Within r2SCAN meta-GGA, Al3 As2 Ga1 Sb2 in Cmm2, orthorhombic is found to have a polycrystalline longitudinal sound velocity of 5.147 km s⁻¹, an isotropic aggregate VS of 2.972 km s⁻¹ and a Debye temperature ΘD from the average sound velocity of 331.6 K. rock-salt calcium polonide was studied in r2SCAN meta-GGA, where its polycrystalline longitudinal sound velocity equals 3.347 km s⁻¹, its isotropic aggregate VS equals 1.972 km s⁻¹ and its Debye temperature ΘD from the average sound velocity equals 198.9 K. Co1 Hf3 Nb2 Sb2 Ti1 in Amm2, orthorhombic was studied in GGA-PBEsol, where its polycrystalline longitudinal sound velocity equals 4.838 km s⁻¹, its isotropic aggregate VS equals 2.631 km s⁻¹ and its Debye temperature ΘD from the average sound velocity equals 329.4 K. Within HSE06 hybrid DFT, Mo1 Nb2 Ta4 in Cmmm, orthorhombic is found to have a polycrystalline longitudinal sound velocity of 4.596 km s⁻¹, an isotropic aggregate VS of 2.053 km s⁻¹ and a Debye temperature ΘD from the average sound velocity of 263.0 K. Within SG4, Ag2 Au1 Rb1 Se2 in C2/m, monoclinic is found to have a polycrystalline longitudinal sound velocity of 1.896 km s⁻¹, an isotropic aggregate VS of 1.124 km s⁻¹ and a Debye temperature ΘD from the average sound velocity of 119.8 K. Al1 As6 Ga3 In6 P4 in Pm, monoclinic was studied in MACE-MPA-0 (machine-learned potential), where its polycrystalline longitudinal sound velocity equals 4.448 km s⁻¹, its isotropic aggregate VS equals 2.329 km s⁻¹ and its Debye temperature ΘD from the average sound velocity equals 261.5 K. Au2 Mn1 Sn6 in Immm, orthorhombic was studied in GGA-PBEsol, where its polycrystalline longitudinal sound velocity equals 3.089 km s⁻¹, its isotropic aggregate VS equals 1.203 km s⁻¹ and its Debye temperature ΘD from the average sound velocity equals 141.8 K. Within GGA-PBEsol, Ta2MnFe in P4/mmm is found to have a polycrystalline longitudinal sound velocity of 5.145 km s⁻¹, an isotropic aggregate VS of 2.566 km s⁻¹ and a Debye temperature ΘD from the average sound velocity of 357.0 K. Within PET-OMat-S (machine-learned potential), InGa5Al2P2As6 in Fmm2 is found to have a polycrystalline longitudinal sound velocity of 5.003 km s⁻¹, an isotropic aggregate VS of 2.889 km s⁻¹ and a Debye temperature ΘD from the average sound velocity of 332.6 K. Al1 Co1 Li1 Ta1 in F-43m, cubic was studied in PET-OMat-S (machine-learned potential), where its polycrystalline longitudinal sound velocity equals 5.650 km s⁻¹, its isotropic aggregate VS equals 3.293 km s⁻¹ and its Debye temperature ΘD from the average sound velocity equals 460.8 K. Hg2Mo2NiIr3 in I4mm was studied in GGA-PBEsol, where its polycrystalline longitudinal sound velocity equals 4.525 km s⁻¹, its isotropic aggregate VS equals 2.301 km s⁻¹ and its Debye temperature ΘD from the average sound velocity equals 309.5 K. Within GGA-PBEsol, HfTi3In2Al2 in I4mm is found to have a polycrystalline longitudinal sound velocity of 5.247 km s⁻¹, an isotropic aggregate VS of 2.942 km s⁻¹ and a Debye temperature ΘD from the average sound velocity of 374.0 K. Within PET-OMat-S (machine-learned potential), Al1 Co2 Ru1 in Fm-3m, cubic is found to have a polycrystalline longitudinal sound velocity of 5.663 km s⁻¹, an isotropic aggregate VS of 2.643 km s⁻¹ and a Debye temperature ΘD from the average sound velocity of 382.2 K. Within GGA-PBEsol, Ag7 Cu1 Rh1 in Imm2, orthorhombic is found to have a polycrystalline longitudinal sound velocity of 4.152 km s⁻¹, an isotropic aggregate VS of 1.884 km s⁻¹ and a Debye temperature ΘD from the average sound velocity of 252.5 K. GdNi4Si in Cmmm was studied in r2SCAN meta-GGA, where its polycrystalline longitudinal sound velocity equals 5.555 km s⁻¹, its isotropic aggregate VS equals 2.960 km s⁻¹ and its Debye temperature ΘD from the average sound velocity equals 414.2 K. Within AM05, Cs1 H4 Pd1 Rb1 in I-4m2, tetragonal is found to have a polycrystalline longitudinal sound velocity of 2.361 km s⁻¹, an isotropic aggregate VS of 1.252 km s⁻¹ and a Debye temperature ΘD from the average sound velocity of 145.6 K. B1 Rh6 Sc2 in Fm-3m, cubic was studied in MACE-MPA-0 (machine-learned potential), where its polycrystalline longitudinal sound velocity equals 5.678 km s⁻¹, its isotropic aggregate VS equals 2.900 km s⁻¹ and its Debye temperature ΘD from the average sound velocity equals 397.3 K. Heusler TiRu2Si was studied in GGA-PBEsol, where its polycrystalline longitudinal sound velocity equals 7.183 km s⁻¹, its isotropic aggregate VS equals 4.003 km s⁻¹ and its Debye temperature ΘD from the average sound velocity equals 563.2 K. Co1 Ni4 Pt1 in Cmmm, orthorhombic was studied in GGA-PBEsol, where its polycrystalline longitudinal sound velocity equals 5.689 km s⁻¹, its isotropic aggregate VS equals 3.084 km s⁻¹ and its Debye temperature ΘD from the average sound velocity equals 457.0 K. Within GGA-PBEsol, TaNb3Ni4 in I4mm is found to have a polycrystalline longitudinal sound velocity of 5.432 km s⁻¹, an isotropic aggregate VS of 2.517 km s⁻¹ and a Debye temperature ΘD from the average sound velocity of 349.2 K. Within PET-MAD-S 1.6+D3(BJ) (machine-learned potential), As1 Ga1 In6 P2 Sb4 in Cm, monoclinic is found to have a polycrystalline longitudinal sound velocity of 3.911 km s⁻¹, an isotropic aggregate VS of 2.120 km s⁻¹ and a Debye temperature ΘD from the average sound velocity of 227.6 K. Within GGA-PBEsol, Ni5 Si1 in Cmmm, orthorhombic is found to have a polycrystalline longitudinal sound velocity of 6.467 km s⁻¹, an isotropic aggregate VS of 3.277 km s⁻¹ and a Debye temperature ΘD from the average sound velocity of 501.8 K. Ag1 Pd1 Ti8 Zn2 in I4/mmm, tetragonal was studied in GGA-PBEsol, where its polycrystalline longitudinal sound velocity equals 5.687 km s⁻¹, its isotropic aggregate VS equals 2.942 km s⁻¹ and its Debye temperature ΘD from the average sound velocity equals 390.0 K. Ba4 Na1 O12 Ta3 in Im-3m, cubic was studied in GGA-PBEsol, where its polycrystalline longitudinal sound velocity equals 5.686 km s⁻¹, its isotropic aggregate VS equals 3.319 km s⁻¹ and its Debye temperature ΘD from the average sound velocity equals 454.9 K. Ga2 O1 Sc6 in Fm-3m, cubic was studied in SevenNet-0 (machine-learned potential), where its polycrystalline longitudinal sound velocity equals 5.980 km s⁻¹, its isotropic aggregate VS equals 2.594 km s⁻¹ and its Debye temperature ΘD from the average sound velocity equals 330.4 K. Within GGA-PBEsol, Ta2VFe in P4/mmm is found to have a polycrystalline longitudinal sound velocity of 5.059 km s⁻¹, an isotropic aggregate VS of 2.561 km s⁻¹ and a Debye temperature ΘD from the average sound velocity of 350.6 K. Within GGA-PBEsol, Al6 Ge1 Rh6 Si2 in R-3, rhombohedral is found to have a polycrystalline longitudinal sound velocity of 6.421 km s⁻¹, an isotropic aggregate VS of 3.362 km s⁻¹ and a Debye temperature ΘD from the average sound velocity of 455.3 K. Ba3EuH4Cl4 in I4mm was studied in r2SCAN meta-GGA, where its polycrystalline longitudinal sound velocity equals 3.803 km s⁻¹, its isotropic aggregate VS equals 2.136 km s⁻¹ and its Debye temperature ΘD from the average sound velocity equals 251.7 K. GdY3Sc4O12 in Pm was studied in GGA-PBEsol, where its polycrystalline longitudinal sound velocity equals 7.297 km s⁻¹, its isotropic aggregate VS equals 3.967 km s⁻¹, its Debye temperature ΘD from the average sound velocity equals 573.7 K and its directional harmonic mean hole mass ⟨1/mh*⟩⁻¹ equals 0.963 m_e. Within GGA-PBEsol, Ba1 F6 Pb1 Sr1 in Imm2, orthorhombic is found to have a polycrystalline longitudinal sound velocity of 4.263 km s⁻¹, an isotropic aggregate VS of 2.147 km s⁻¹ and a Debye temperature ΘD from the average sound velocity of 276.3 K. C1 Ge1 Si5 Sn1 in P222, orthorhombic was studied in GGA-PBEsol, where its polycrystalline longitudinal sound velocity equals 6.412 km s⁻¹, its isotropic aggregate VS equals 3.512 km s⁻¹ and its Debye temperature ΘD from the average sound velocity equals 438.4 K.